Calculated properties

formula  symmetry  system  theory  remark  result
Y₄AsBiSb₂  Cmmm  -  r²SCAN+SOC  -  density of states N(E) averaged over approximately EF ± 0.2 eV 0.136 states/eV per atom
manganese aluminum (MnAl)  P4/mmm  at 15 GPa  PBEsol+SOC  doubtful: the cells may differ in a second way, such as a distortion that only some of them made, so their differences needn't come from the stated change  density of states N(E) averaged over approximately EF ± 0.2 eV 1.035 states/eV per atom
PtNb₄  R3̄m  -  DFT-PBEsol  -  density of states N(E) averaged over approximately EF ± 0.2 eV 1.042 states/eV per atom; Hill-averaged shear modulus GH 69.86 GPa; E_VRH 188.5 GPa; elastic stiffness constant C11 296.8 GPa; elastic stiffness constant C12 175.3 GPa; elastic stiffness constant C13 149.3 GPa
AlPtLu₂  Amm2  -  DFT-PBEsol  -  density of states N(E) averaged over approximately EF ± 0.2 eV 0.848 states/eV per atom; mean magnitude of the group velocity on the Fermi surface 2.865 10⁵ m/s; Hill-averaged shear modulus GH 23.61 GPa; E_VRH 65.11 GPa; Drude ħω_p (rms average over x, y and z) 3.341 eV; product of resistivity and electron mean free path, averaged over directions 14.84 10⁻¹⁶ Ω m²
Si2GeSn  R3m  at 4 GPa  DFT-PBEsol  -  density of states N(E) averaged over approximately EF ± 0.2 eV 0.103 states/eV per atom
vanadium(IV) selenide (VSe₂)  R3̄m  keeping the TaSe₂ lattice  DFT (LDA)  -  density of states N(E) averaged over approximately EF ± 0.2 eV 0.661 states/eV per atom; mean magnitude of the group velocity on the Fermi surface 2.061 10⁵ m/s; spin polarization near EF 19.81 %; highest spin moment of any atom 0.839 μ_B
Ti₄BN₃  Pm3̄m  -  DFT (LDA)  -  density of states N(E) averaged over approximately EF ± 0.2 eV 0.352 states/eV per atom; Hill-averaged shear modulus GH 197.3 GPa; E_VRH 482.1 GPa; elastic stiffness constant C11 603.0 GPa; elastic stiffness constant C12 131.5 GPa; elastic stiffness constant C44 175.2 GPa
Mo₄WTa  Cmmm  -  HSE12s  -  density of states N(E) averaged over approximately EF ± 0.2 eV 0.372 states/eV per atom
AuK₂Br₂Cl₂  Cmmm  -  vdW-DF3-opt1  -  density of states N(E) averaged over approximately EF ± 0.2 eV 0.413 states/eV per atom
Mn₃Nb₂Ti  P4/mmm  uniaxial strain ε = -1% along [100]  DFT-r2SCAN  -  density of states N(E) averaged over approximately EF ± 0.2 eV 0.529 states/eV per atom; spin polarization near EF -46.72 %; highest spin moment of any atom 0.479 μ_B; strain energy 1.601 meV per atom; axial stress under uniaxial loading (tensile positive) -3.626 GPa
CoNbTiSi₂  I4̄m2  at 5 GPa  DFT-PBEsol  -  density of states N(E) averaged over approximately EF ± 0.2 eV 0.889 states/eV per atom; spin polarization near EF 8.20 %; highest spin moment of any atom 1.006 μ_B
MgZrPdAl  F-43m  on the lattice of MgZrPdZn  DFT-PBEsol  -  density of states N(E) averaged over approximately EF ± 0.2 eV 0.437 states/eV per atom; mean magnitude of the group velocity on the Fermi surface 5.034 10⁵ m/s; Drude ħω_p (rms average over x, y and z) 4.557 eV; product of resistivity and electron mean free path, averaged over directions 13.50 10⁻¹⁶ Ω m²